{"compound": "Hf0.5Zr0.5O2 (polar orthorhombic, No. 29) doped with Gd and Ta on 12.5% and 12.5% of the cation sites respectively", "system": "stress-free, one quasi-random Hf12Zr12Gd4Ta4O64 cell, uniform polarization reversal with oxygen crossing the cation planes, through Pbcm", "method": "LDA", "remark": "the same calculation in r2SCAN+rVV10 missed its lab check; real films switch at far lower fields", "intrinsic coercive field from max. dE/dP along the path, forward switching [MV/cm]": 16.2, "homogeneous-switching coercive field from the path's steepest slope, backward [MV/cm]": 17.3}
{"compound": "ZrO2:Ti (Pca2₁, Ti on 6.25% of cation sites)", "system": "(111) film at +3% biaxial strain, one quasi-random Zr30Ti2O64 cell, uniform polarization reversal with the polar and spacer layers swapping roles", "method": "r2SCAN+rVV10", "remark": "this method missed its lab check; the polar phase is strongly distorted; another path to the same state is lower; real films switch at far lower fields", "intrinsic coercive field from max. dE/dP along the path, forward switching [MV/cm]": 9.9, "homogeneous-switching coercive field from the path's steepest slope, backward [MV/cm]": 9.7}
{"compound": "ZrO2 (polar orthorhombic Pca2₁) doped with Gd on 6.25% of the cation sublattice and charge-balanced by vacancies on 1.56% of O sites", "system": "(111) film at +1% biaxial strain, one quasi-random Zr30Gd2O63 cell, uniform polarization reversal with the polar and spacer layers swapping roles", "method": "r2SCAN", "remark": "the same calculation in r2SCAN+rVV10 missed its lab check; real films switch at far lower fields", "intrinsic coercive field from max. dE/dP along the path, forward switching [MV/cm]": 4.7, "homogeneous-switching coercive field from the path's steepest slope, backward [MV/cm]": 5.2}
{"compound": "polar orthorhombic (Pca21) HfO2 with Lu on 12.5% of the cation sites and compensating vacancies on 3.12% of the O sites", "system": "stress-free, one quasi-random Hf28Lu4O62 cell, uniform polarization reversal with the polar and spacer layers swapping roles", "method": "LDA", "remark": "the same calculation in r2SCAN+rVV10 missed its lab check; real films switch at far lower fields", "intrinsic coercive field from max. dE/dP along the path, forward switching [MV/cm]": 7.9, "homogeneous-switching coercive field from the path's steepest slope, backward [MV/cm]": 4.6}
{"compound": "HfO2 (polar orthorhombic Pca2₁) doped with Sr on 3.12% of the cation sublattice and charge-balanced by vacancies on 1.56% of O sites", "system": "(111) film at +3% biaxial strain, one quasi-random Hf31SrO63 cell, uniform polarization reversal with the polar and spacer layers swapping roles", "method": "r2SCAN+rVV10", "remark": "this method missed its lab check; real films switch at far lower fields", "intrinsic coercive field from max. dE/dP along the path, forward switching [MV/cm]": 10.4, "homogeneous-switching coercive field from the path's steepest slope, backward [MV/cm]": 10.4}
{"compound": "cerium-doped Pca2_1 HfO2 (12.5% of cation sites) with the dopants filling neighbouring cation planes perpendicular to the polar c axis successively", "system": "stress-free, Hf28Ce4O64 cell, uniform polarization reversal with oxygen crossing the cation planes, through Pbcm", "method": "LDA", "remark": "the same calculation in r2SCAN+rVV10 missed its lab check; real films switch at far lower fields", "intrinsic coercive field from max. dE/dP along the path, forward switching [MV/cm]": 16.6, "homogeneous-switching coercive field from the path's steepest slope, backward [MV/cm]": 16.6}
{"compound": "Mg-Ti co-doped wurtzite AlN with 12.5% Mg and 12.5% Ti on the cation sites", "system": "stress-free, one quasi-random Al36Mg6Ti6N48 cell, uniform polarization reversal through the layered hexagonal structure", "method": "PBEsol", "remark": "the same calculation in r2SCAN+rVV10 missed its lab check; real films switch at far lower fields", "intrinsic coercive field from max. dE/dP along the path, forward switching [MV/cm]": 13.9, "homogeneous-switching coercive field from the path's steepest slope, backward [MV/cm]": 14.1}
{"compound": "HfO2 (polar orthorhombic, No. 29) doped with Y and Ta on 3.12% and 3.12% of the cation sites respectively", "system": "stress-free, one quasi-random Hf30YTaO64 cell, uniform polarization reversal through the tetragonal structure", "method": "LDA", "remark": "the same calculation in r2SCAN+rVV10 missed its lab check; real films switch at far lower fields", "intrinsic coercive field from max. dE/dP along the path, forward switching [MV/cm]": 18.0, "homogeneous-switching coercive field from the path's steepest slope, backward [MV/cm]": 18.1}
{"compound": "HfO2:Ce (Pca2₁, Ce on 9.38% of cation sites)", "system": "stress-free, one quasi-random Hf29Ce3O64 cell, uniform polarization reversal through the tetragonal structure", "method": "PBEsol", "remark": "the same calculation in r2SCAN+rVV10 missed its lab check; real films switch at far lower fields", "intrinsic coercive field from max. dE/dP along the path, forward switching [MV/cm]": 14.5, "homogeneous-switching coercive field from the path's steepest slope, backward [MV/cm]": 13.5}
{"compound": "wurtzite-type GaN with scandium substituted on 58.3% of the cation sites", "system": "stress-free, one quasi-random Sc28Ga20N48 cell, uniform polarization reversal through the layered hexagonal structure", "method": "r2SCAN", "remark": "the same calculation in r2SCAN+rVV10 missed its lab check; real films switch at far lower fields", "intrinsic coercive field from max. dE/dP along the path, forward switching [MV/cm]": 5.2, "homogeneous-switching coercive field from the path's steepest slope, backward [MV/cm]": 4.9}
{"compound": "Hf0.5Zr0.5O2 (polar orthorhombic Pca2₁) doped with Sc on 12.5% of the cation sublattice and charge-balanced by vacancies on 3.12% of O sites", "system": "stress-free, one quasi-random Hf14Zr14Sc4O62 cell, uniform polarization reversal with the polar and spacer layers swapping roles", "method": "PBEsol", "remark": "the same calculation in r2SCAN+rVV10 missed its lab check; real films switch at far lower fields", "intrinsic coercive field from max. dE/dP along the path, forward switching [MV/cm]": 7.3, "homogeneous-switching coercive field from the path's steepest slope, backward [MV/cm]": 3.4}
{"compound": "Mg-Hf co-doped wurtzite AlN with 25% Mg and 25% Hf on the cation sites", "system": "stress-free, one quasi-random Al24Mg12Hf12N48 cell, uniform polarization reversal through the layered hexagonal structure", "method": "r2SCAN", "remark": "the same calculation in r2SCAN+rVV10 missed its lab check; real films switch at far lower fields", "intrinsic coercive field from max. dE/dP along the path, forward switching [MV/cm]": 7.6, "homogeneous-switching coercive field from the path's steepest slope, backward [MV/cm]": 8.4}
{"compound": "wurtzite AlN with Sc on 27.1% of the cation sites", "system": "(0001) film at 0% biaxial strain, one quasi-random Al35Sc13N48 cell, uniform polarization reversal through the layered hexagonal structure", "method": "r2SCAN", "remark": "the same calculation in r2SCAN+rVV10 missed its lab check; real films switch at far lower fields", "intrinsic coercive field from max. dE/dP along the path, forward switching [MV/cm]": 26.9, "homogeneous-switching coercive field from the path's steepest slope, backward [MV/cm]": 26.5}
{"compound": "ZrO2:Ce (Pca2₁, Ce on 9.38% of cation sites)", "system": "stress-free, one quasi-random Zr29Ce3O64 cell, uniform polarization reversal through the tetragonal structure", "method": "PBEsol", "remark": "the same calculation in r2SCAN+rVV10 missed its lab check; real films switch at far lower fields", "intrinsic coercive field from max. dE/dP along the path, forward switching [MV/cm]": 7.5, "homogeneous-switching coercive field from the path's steepest slope, backward [MV/cm]": 7.0}
{"compound": "polar o-phase (Pca21) Hf0.5Zr0.5O2 containing uncompensated O vacancies at a site concentration of 1.56%", "system": "stress-free, one quasi-random Hf16Zr16O63 cell, uniform polarization reversal with oxygen crossing the cation planes, through Pbcm", "method": "LDA", "remark": "the same calculation in r2SCAN+rVV10 missed its lab check; real films switch at far lower fields", "intrinsic coercive field from max. dE/dP along the path, forward switching [MV/cm]": 15.3, "homogeneous-switching coercive field from the path's steepest slope, backward [MV/cm]": 15.2}
{"compound": "wurtzite-type GaN with indium substituted on 33.3% of the cation sites", "system": "(0001) film at +1% biaxial strain, one quasi-random Ga32In16N48 cell, uniform polarization reversal through the layered hexagonal structure", "method": "r2SCAN+rVV10", "remark": "this method missed its lab check; real films switch at far lower fields", "intrinsic coercive field from max. dE/dP along the path, forward switching [MV/cm]": 37.1, "homogeneous-switching coercive field from the path's steepest slope, backward [MV/cm]": 37.7}